| Compound | Symmetry | Method | Remark | Formation energy per atom [eV/atom] |
|---|---|---|---|---|
| Al5P3Sb2 | R3m | revTPSS | doubtful: it includes the strain energy of another functional's geometry | -0.31 |
| BaO₆RaSnZr | F-43m | DFT-r2SCAN | - | -3.01 |
| Si₂Ta₂Zr | P4/mbm | BEEF-vdW | - | -0.64 |
| Ag4Zn2InGa | Cmmm | BEEF-vdW | - | 0.03 |
| BaRbSb | P6₃/mmc | DFT-HSE06 | - | -0.90 |
| Ir₃Se₈ | R-3 | DFT-r2SCAN | - | -0.36 |
| InIrPd | C2/m | AM05 | doubtful: it includes the strain energy of another functional's geometry | -0.11 |
| Bi₃SSe₂Te₃Tl₃ | Cm | DFT (LDA) | - | -0.34 |
| Li₂RbSb | R3m | DFT (LDA) | doubtful: it includes the strain energy of another functional's geometry | -0.57 |
| Ti3Te | Pm-3m | r2SCAN+SOC | - | -0.33 |
| ordered CdSn₀.₅Ge₀.₅As₂ | I-4 | r2SCAN+D3(BJ)-ATM | - | -0.16 |
| CuNiP₂Y | I-4m2 | PET-OMat-S (machine-learned potential) | - | -0.83 |
| WSi | P213 | DFT-PBEsol | - | -0.27 |
| Rb2LuSbTe4 | P2/m | DFT-PBEsol | - | -0.91 |
| GeMg₆O₈ | Fm-3m | DFT (LDA) | doubtful: it includes the strain energy of another functional's geometry | -2.94 |
| Zr4CN3 | P2/m | WC | - | -1.80 |
| A15 Nb₃Si | Pm-3n | DFT-PBEsol | - | -0.42 |
| Hf₃S₈W | P-6m2 | r2SCAN-L | doubtful: it includes the strain energy of another functional's geometry | -1.33 |
| KS₄Se₄ | I-4 | MS-B86bl | - | -0.03 |
| VPtAl | F-43m | DFT (LDA) | doubtful: it includes the strain energy of another functional's geometry | -0.52 |
| AgHf₂Zr | P4/mmm | PET-MAD-S 1.6 (machine-learned potential) | - | -0.01 |
| YRuZn2 | I4/mmm | OFR2 | doubtful: it includes the strain energy of another functional's geometry | -0.27 |
| OsRu3Se8 | R-3 | mBEEF | doubtful: it includes the strain energy of another functional's geometry | -0.33 |
| Hf₂O₆Ti | C2/m | r2SCAN+D3(BJ)-ATM | doubtful: it includes the strain energy of another functional's geometry | -3.56 |
| N₃Sc₂Sn | Immm | DFT-r2SCAN | - | -1.17 |
| Rb3KCu4O4 | Imm2 | MACE-MPA-0 (machine-learned potential) | - | -1.06 |
| IrP₂Y | I-4m2 | DFT-PBEsol | - | -1.06 |
| Pt₃SbZn₂ | P-3m1 | DFT-PBEsol | - | -0.32 |
| Mo₂Si₆W | C222 | DFT-PBEsol | - | -0.52 |
| ordered In₀.₅GaAl₀.₅NP | Pm | RPA@r2SCAN | - | -0.37 |
| Hg5Zn2Te7 | I-4m2 | AM05 | doubtful: it includes the strain energy of another functional's geometry | -0.23 |
| SrPb4 | I4/mmm | DFT-HSE06 | - | -0.20 |